| Crystal | Space group | System | Functional | Remark | Result |
|---|---|---|---|---|---|
| TaNb6 | I4/mmm, No. 139 | (100) surface plane, 6.5 Å thick layer | HSE06 | - | calculated bandgap energy 0.00 eV |
| CoNiSi | Pnma | (110) surface, 7.3 Å film | PBEsol | - | work function Φ 4.81 eV |
| K2Li3I5 | C2/m, No. 12 | point defect V_Li^× (4-fold site), 30-atom supercell, elemental reference states | SOGGA | doubtful: it includes the strain energy of another functional's geometry | E_form 3.38 eV |
| ScAu8Ga2 | P-1, No. 2 | - | MACE-MPA-0 (machine-learned potential) | - | formation energy from the elements -0.29 eV per atom |
| HfNb2Si2 | P4/mbm, No. 127 | (100) surface plane, 3.4 Å thick layer | LDA | - | electronic density of states near the Fermi level (within about 0.2 eV) 1.562 states/eV per atom |
| Sr3AlO4F | I4/mcm, No. 140 | point defect La_Sr (10-fold site), substituted fraction x = 1/12 | r2SCAN | - | ΔE_sub 1.89 eV |
| Ag2Al2SSe3 | C2, No. 5 | - | mBJ | - | conduction-band effective mass 0.24 m0 |
| Ti2NbNi3Cu3Al3 | Imm2, No. 44 | - | MACE-MPA-0 (machine-learned potential) | - | formation energy from the elements -0.41 eV per atom |
| Mn3Ga2Al2 | - | (100) surface slab, thickness t ≈ 8 Å (ordered-cell indices) | LDA+SOC | - | magnetic moment 0.97 μ_B/atom |
| LaCrAs2 | R-3m, No. 166 | (11-20) surface plane, 6.0 Å thick layer | r2SCAN | - | average nearest-neighbor distance ⟨dNN⟩ 2.656 angstrom; film thickness (nucleus to nucleus) 4.334 angstrom; closest atom–atom distance 2.543 angstrom |
| V2Mn3CoSi2 | R3m, No. 160 | point defect Ni_Co, substituted fraction x = 1/4 | HSE06 | - | electronic density of states near the Fermi level (within about 0.4 eV) 0.261 states/eV per atom |
| CdCN2 | R-3m | Ge substituting for N, 6.25% Ge | SOGGA11 | doubtful | total magnetic moment per cell 0.375 Bohr magnetons; maximum local spin moment 0.080 Bohr magnetons |